Simulation summary

When Ba<sub>2</sub>YAgSi<sub>2</sub> in P-4m2 is calculated with r2SCAN+rVV10, the ΔH<sub>f</sub> is -0.53 eV/atom.
We ran r2SCAN on CaPtAl<sub>4</sub>Si<sub>2</sub> in R-3m and found that its ΔH<sub>f</sub> is -0.60 eV/atom.
When Hf<sub>2</sub>N<sub>2</sub>Po in C2/c is calculated with r2SCAN+rVV10, the ΔH<sub>f</sub> is -1.57 eV/atom.
We ran r2SCAN+rVV10 on CsInSiO<sub>4</sub> in Imm2 and found that its ΔH<sub>f</sub> is -2.40 eV/atom.
When Ca<sub>4</sub>Y<sub>6</sub>Pt<sub>7</sub>Si<sub>3</sub> in Amm2 is calculated with r2SCAN+rVV10, the ΔH<sub>f</sub> is -1.04 eV/atom.
When CaSiP2 in I-42d is calculated with r2SCAN, the ΔH<sub>f</sub> is -0.80 eV/atom.
We ran r2SCAN on BaCu<sub>2</sub>Te<sub>2</sub> in Pnma and found that its ΔH<sub>f</sub> is -0.86 eV/atom.
We ran r2SCAN+rVV10 on PbHg(BO<sub>3</sub>)<sub>2</sub> in R-3 and found that its ΔH<sub>f</sub> is -1.70 eV/atom.
When Pd6AuBi in P4/mmm is calculated with r2SCAN+rVV10, the ΔH<sub>f</sub> is -0.17 eV/atom.
We ran r2SCAN on W<sub>7</sub>Mo<sub>2</sub>Ge in P4/nmm and found that its ΔH<sub>f</sub> is -0.01 eV/atom.
When orthorhombic KCdF<sub>3</sub> is calculated with r2SCAN+rVV10, the ΔH<sub>f</sub> is -2.73 eV/atom.
We ran r2SCAN+rVV10 on TiCl<sub>2</sub>F<sub>2</sub> in I4/mmm and found that its ΔH<sub>f</sub> is -2.74 eV/atom.